{"formula": "SnVO2", "sg": "R-3m", "case": "Bi substitutional on Sn, 1-in-7 replacement", "xc": "r2SCAN+rVV10", "remark": "doubtful: the cells may differ in a second way, such as a distortion that only some of them made, so their differences needn't come from the stated change", "substitutional energy [eV]": 0.60}
{"formula": "ordered W0.625Mo0.375 (10-10)", "sg": "R32", "case": "t_film = 10.2 Å", "xc": "optB88-vdW", "density of states within about 0.2 eV of the Fermi energy [states/eV per atom]": 0.891}